Computed values

crystal & case & functional & remark & result \\
\hline
amorphous InGaZnO4 of low density (5.24 g/cm³) & In atom (bonded to 6 O; 3.96 Å from the defect) at interstitial H (charge -1; as a hydroxyl; nearest metals Ga at 2.5 Å, In at 2.6 Å, In at 2.9 Å, Ga at 2.9 Å and In at 3.0 Å) & LAK on r2SCAN geometries & such values missed their lab check, which had only other elements; a learned potential made the glass; metals trap two of the electrons, and in HSE06 such forms are almost never as stable as charge +1; includes a lasting rearrangement of the glass & ¹¹⁵In quadrupolar coupling constant C_Q 142 MHz \\
a-InGaZnO (In:Ga:Zn = 3:1:1) & In atom (bonded to 5 O; to 6 O without the defect; 2.66 Å from the defect) (the lower in coupling of 2 such) at an O vacancy (charge +2; the missing O was bonded to 4 In; nearest metals In at 2.4 Å, Ga at 2.4 Å, In at 2.6 Å, In at 2.7 Å and In at 2.7 Å) & r2SCAN & such values missed their lab check, which had only other elements; a learned potential made the glass; the structure isn't a minimum in HSE06 & ¹¹⁵In quadrupolar coupling constant C_Q 149 MHz; electric field gradient asymmetry parameter 0.82 \\
a-InGaZnO (In:Ga:Zn = 4:1:1) & In atom (neighbours O at 2.05, 2.07, 2.17, 2.23 and 2.29 Å; nearest metal Zn at 3.08 Å; 2.73 Å from the defect) at interstitial H (charge +1; as a hydroxyl; nearest metals Zn at 2.4 Å, In at 2.5 Å, In at 2.6 Å, In at 2.7 Å and In at 2.7 Å) & LAK on r2SCAN geometries & such values missed their lab check, which had only other elements; a learned potential made the glass & ¹¹⁵In quadrupolar coupling constant C_Q 317 MHz; electric field gradient asymmetry parameter 0.88 \\
a-InGaZnO (In:Ga:Zn = 5:1:3) & In atom (bonded to 6 O; 3.72 Å from the defect) at an O vacancy holding two H (charge +2; as one H on metal and a hydroxyl; the missing O was bonded to 3 In and 1 Ga; nearest metals Ga at 1.8 Å, In at 2.3 Å, In at 2.3 Å, In at 2.3 Å and In at 3.5 Å) & HSE06 on r2SCAN geometries & such values missed their lab check, which had only other elements; a learned potential made the glass & ¹¹⁵In quadrupolar coupling constant C_Q -214 MHz \\
amorphous In-Ga-Zn oxide (In:Ga:Zn = 2:2:1) & In atom (bonded to 5 O; 3.20 Å from the defect) at interstitial H (charge +1; as a hydroxyl; nearest metals Ga at 2.3 Å, Ga at 2.4 Å, Ga at 2.6 Å, Zn at 2.7 Å and In at 2.7 Å) & HSE06 on r2SCAN geometries & such values missed their lab check, which had only other elements; a learned potential made the glass & ¹¹⁵In quadrupolar coupling constant C_Q 144 MHz \\
a-InGaZnO (In:Ga:Zn = 2:1:1) & In atom (neighbours O at 2.09, 2.10, 2.16, 2.18 and 2.25 Å; nearest metal In at 3.09 Å; 2.19 Å from the defect) at an O vacancy (charge +2; the missing O was bonded to 2 In and 1 Ga; nearest metals In at 2.2 Å, Ga at 2.9 Å, Zn at 3.2 Å, In at 3.4 Å and Ga at 3.8 Å) & HSE06 on r2SCAN geometries & such values missed their lab check, which had only other elements; a learned potential made the glass & ¹¹⁵In quadrupolar coupling constant C_Q 298 MHz; electric field gradient asymmetry parameter 0.22 \\
amorphous In2O3 & In atom (bonded to 6 O at 2.06 to 2.51 Å), defect-free, quenched sample 3 & r2SCAN & such values missed their lab check, which had only other elements; a learned potential made the glass & ¹¹⁵In quadrupolar coupling constant C_Q 259 MHz; electric field gradient asymmetry parameter 0.59 \\
a-InGaZnO (In:Ga:Zn = 3:1:2) & In atom (bonded to 6 O at 2.05 to 2.35 Å), no defects, quench #6 & r2SCAN & such values missed their lab check, which had only other elements; a learned potential made the glass & ¹¹⁵In quadrupolar coupling constant C_Q -290 MHz; electric field gradient asymmetry parameter 0.19 \\
amorphous ternary oxide containing indium and gallium in a mole ratio of 1 to 1 & In atom (bonded to 6 O at 2.13 to 2.32 Å), no defects, quench #4 & r2SCAN & such values missed their lab check, which had only other elements; a learned potential made the glass & ¹¹⁵In quadrupolar coupling constant C_Q -203 MHz; electric field gradient asymmetry parameter 0.68 \\
amorphous In-Ga-Zn oxide (In:Ga:Zn = 4:2:3) & In atom (with a share of the trapped electrons; neighbours O at 2.08, 2.19, 2.20 and 2.34 Å; nearest metal In at 2.81 Å; 2.25 Å from the defect) at an O vacancy (charge 0; the missing O was bonded to 4 In; nearest metals In at 2.2 Å, In at 2.2 Å, In at 2.4 Å, In at 2.4 Å and In at 3.1 Å) & HSE06 on r2SCAN geometries & such values missed their lab check, which had only other elements; a learned potential made the glass & ¹¹⁵In quadrupolar coupling constant C_Q -316 MHz; electric field gradient asymmetry parameter 0.87 \\
a-InGaZnO (In:Ga:Zn = 2:1:2) & In atom (bonded to 6 O at 2.08 to 2.49 Å), no defects, quench #2 & r2SCAN with semicore states & such values missed their lab check, which had only other elements; a learned potential made the glass & ¹¹⁵In quadrupolar coupling constant C_Q 282 MHz \\
amorphous In-Ga-Zn oxide (In:Ga:Zn = 1:2:1) & In atom (bonded to 5 O; 3.07 Å from the defect) at interstitial H (charge +1; as a hydroxyl; nearest metals Ga at 2.4 Å, Ga at 2.4 Å, Zn at 2.4 Å, Ga at 2.7 Å and Zn at 2.9 Å) & HSE06 on r2SCAN geometries & such values missed their lab check, which had only other elements; a learned potential made the glass & ¹¹⁵In quadrupolar coupling constant C_Q -261 MHz \\
amorphous ternary oxide containing indium and gallium in a mole ratio of 3 to 1 & In atom (bonded to 6 O at 2.12 to 2.61 Å), no defects, quench #3 & HSE06 on r2SCAN geometries & such values missed their lab check, which had only other elements; a learned potential made the glass & ¹¹⁵In quadrupolar coupling constant C_Q 127 MHz \\
amorphous In-Zn oxide (In:Zn = 2:1) & In atom (bonded to 6 O; 2.68 Å from the defect) at interstitial H (charge +1; as a hydroxyl; nearest metals Zn at 2.4 Å, In at 2.7 Å, In at 2.7 Å, Zn at 2.8 Å and In at 2.9 Å) & r2SCAN & such values missed their lab check, which had only other elements; a learned potential made the glass; includes a lasting rearrangement of the glass & ¹¹⁵In quadrupolar coupling constant C_Q 140 MHz; electric field gradient asymmetry parameter 0.41 \\